Computed values

Within r²SCAN, Cs2Sr2AsSb in P4mm is found to have a lattice constant a of 5.592 Å, a lattice constant c of 8.623 Å, a density of 3.928 g/cm³, a mean distance to the nearest neighbour of 3.387 Å and a mean distance from Sr to its 4 nearest neighbours of 3.234 Å.
low quartz (SiO2) (at 3 GPa) was studied in r²SCAN, where its lattice constant a equals 4.805 Å, its lattice constant c equals 5.332 Å, its density equals 2.807 g/cm³, its mean distance to the nearest neighbour equals 1.609 Å, its shortest distance from O to its first shell of neighbours equals 1.609 Å and its longest distance from O to its first shell of neighbours equals 1.615 Å. Measurements on SiO2 (low quartz (α quartz), P3121) at ambient pressure find a = 4.913, c = 5.405 Å. Measurements on SiO2 (β-quartz (low-temperature form, trigonal), P3121) at ambient pressure find a density of 2.65 g/cm³ (293 K).
Within r²SCAN, cubic GeSi5N8 in F-43m, cubic (at 6 GPa) is found to have a lattice constant a of 7.761 Å, a density of 4.620 g/cm³, a mean distance to the nearest neighbour of 1.820 Å, a shortest distance from Ge to its first shell of neighbours of 1.833 Å, a longest distance from Ge to its first shell of neighbours of 1.833 Å and a change in volume of -1.862 %.
Within r2SCAN+D3(BJ), BiRhI6 in C2 (-0.75% uniaxial strain along [100]) is found to have a lattice constant a of 7.253 Å, a lattice constant b of 12.69 Å, a lattice constant c of 7.121 Å, a density of 5.762 g/cm³, a mean distance to the nearest neighbour of 2.743 Å and a shortest distance from I to its first shell of neighbours of 2.691 Å.
cyclohexasulfur (S) (at 2 GPa) was studied in HSE06+D3, where its lattice constant a equals 10.50 Å, its lattice constant c equals 4.087 Å, its density equals 2.456 g/cm³, its mean distance to the nearest neighbour equals 2.040 Å, its shortest distance from S to its first shell of neighbours equals 2.040 Å and its longest distance from S to its first shell of neighbours equals 2.040 Å. Experimentally, S (epsilon rhombohedral (S6 rings), R-3) at ambient pressure has a density of 2.14 g/cm³. Experimentally, S (rhombohedral, S6 rings, R-3) at ambient pressure has a = 10.818, c = 4.28 Å (298 K, X-ray diffraction).
Within r²SCAN, monoclinic CuHg2InTe4 in Cm, monoclinic is found to have a lattice constant a of 16.81 Å, a lattice constant b of 4.514 Å, a lattice constant c of 7.811 Å, a density of 6.896 g/cm³, a mean distance to the nearest neighbour of 2.705 Å and a β of the conventional cell of 117.7 °.
tetragonal Zn2InGa in P4/mmm, tetragonal was studied in r²SCAN (remark: doubtful: the k-mesh, or the interpolation on it, may be too coarse), where its lattice constant a equals 3.013 Å and its lattice constant c equals 7.991 Å.
Within r²SCAN, cubic HfPdZn2 in F-43m, cubic is found to have a lattice constant a of 6.320 Å, a density of 10.94 g/cm³ and a mean distance to the nearest neighbour of 2.737 Å.
Within PBEsol, tetragonal MoPt3 in I4/mmm, tetragonal is found to have a lattice constant a of 3.864 Å, a lattice constant c of 7.995 Å, a density of 18.95 g/cm³ and a mean distance to the nearest neighbour of 2.733 Å.
ZnTe in F-43m (+2.25% biaxial strain in the (111) plane) was studied in r²SCAN, where its lattice constant a equals 6.180 Å, its density equals 5.435 g/cm³, its mean distance to the nearest neighbour equals 2.650 Å, its shortest distance from Te to its first shell of neighbours equals 2.650 Å, its longest distance from Te to its first shell of neighbours equals 2.685 Å and its strain normal to the (111) plane equals -1.217 %. Experiment gives unstrained ZnTe (F-43m) a = 6.1 Å (bulk) and a density of 5.51 g/cm³ (300 K).
tetragonal MgLaRu2Ge2 in P4mm, tetragonal was studied in r²SCAN, where its lattice constant a equals 4.304 Å, its lattice constant c equals 6.467 Å, its density equals 7.080 g/cm³ and its mean distance to the nearest neighbour equals 2.628 Å.
AgZn2InSe4 in I-42m was studied in HSE06, where its lattice constant a equals 5.898 Å, its lattice constant c equals 11.76 Å, its density equals 5.434 g/cm³, its mean distance to the nearest neighbour equals 2.521 Å, its shortest distance from Ag to its first shell of neighbours equals 2.640 Å and its longest distance from Ag to its first shell of neighbours equals 2.640 Å.
rhombohedral Ba3LaY3O9 in R3, rhombohedral was studied in r²SCAN, where its lattice constant a equals 6.129 Å, its lattice constant c equals 26.23 Å, its density equals 5.613 g/cm³ and its mean distance to the nearest neighbour equals 2.319 Å.
rocksalt NaCl in Fm-3m, cubic was studied in r²SCAN, where its lattice constant a equals 5.575 Å, its density equals 2.240 g/cm³, its mean distance to the nearest neighbour equals 2.788 Å and its mean distance from Cl to its 6 nearest neighbours equals 2.788 Å. Experimentally, NaCl (Fm-3m) has a = 5.628 Å (fcc) and a density of 2.164 g/cm³ (rock salt, 297 K).
Within r²SCAN, tetragonal Co2NiZnN in P4/mmm, tetragonal is found to have a lattice constant a of 3.730 Å, a lattice constant c of 3.741 Å, a density of 8.166 g/cm³, a mean distance to the nearest neighbour of 2.021 Å and a mean distance from Co to its 2 nearest neighbours of 1.865 Å.
Within r²SCAN, monoclinic LaBiO2Se in P2_1/m, monoclinic (+1.5% uniaxial strain along [001]) is found to have a lattice constant a of 6.834 Å, a lattice constant b of 4.083 Å, a lattice constant c of 7.997 Å, a density of 7.147 g/cm³, a mean distance to the nearest neighbour of 2.483 Å and a shortest distance from La to its first shell of neighbours of 2.413 Å.